HSE06 on r2SCAN+rVV10 geometries run on polar o-ZrO2 with 3.12% of the cations replaced by Sr and 1.56% of the O sites left vacant as compensation, (001) film at -1% biaxial strain, one quasi-random Zr31SrO63 cell, lowest unconstrained path found for polarization reversal in 32 formula units finished: computed VBM–CBM gap (at the transition state) = 5.22 eV
HSE06 on r2SCAN+rVV10 geometries run on P42/nmc tetragonal ZrO2:(Sc,F), Sc on 6.25% of cation sites, F on 3.12% of anion sites, stress-free, one quasi-random Zr30Sc2O62F2 cell (remark: not checked against measurements) finished: computed VBM–CBM gap (counting any defect levels) = 5.71 eV
PBEsol run on TiO2 in the rutile structure, (001) film strained 50% of the way to the lattice of RuO2, space group P42/mnm (remark: not checked against measurements) finished: computed VBM–CBM gap = 1.85 eV
r2SCAN+rVV10 run on perovskite polymorph of LaScO3, (110) film at 0% biaxial strain, space group P-1 (remark: not checked against measurements) finished: computed VBM–CBM gap = 4.47 eV
r2SCAN+rVV10 run on 180° domain wall on (100) in polar orthorhombic (Pca21) ZrO2, with the tetragonal pattern reversed and the polar layers in register, strained across the polar axis by 0% along a and +3% along b (remark: not checked against measurements) finished: computed VBM–CBM gap (of a single domain, on the supercell's k-mesh) = 4.31 eV, computed VBM–CBM gap (with the walls, on the supercell's k-mesh) = 4.35 eV, VBM position relative to the single-domain VBM = -0.03 eV, CBM shift with respect to the single domain = 0.01 eV
r²SCAN run on layered hexagonal AlN co-doped with 16.7 cat% Zn and 16.7 cat% Si, held flat, stress-free, one quasi-random Al32Zn8Si8N48 cell (remark: the same calculation in HSE06 missed its lab check) finished: computed VBM–CBM gap (counting any defect levels) = 2.68 eV
r2SCAN+rVV10 run on polar orthorhombic HfO2 whose cation sites are 6.25% Y and 3.12% Si, with 1.56% of the O sites vacant to compensate, stress-free, one quasi-random Hf29Y2SiO63 cell (remark: not checked against measurements) finished: computed VBM–CBM gap (counting any defect levels) = 4.47 eV
LDA run on AbA-BcB-AbA-BcB-AbA-BcB-stacked 6-layer MoS2, sites lettered from the bottom, anions in capitals (remark: not checked against measurements) finished: computed VBM–CBM gap = 0.79 eV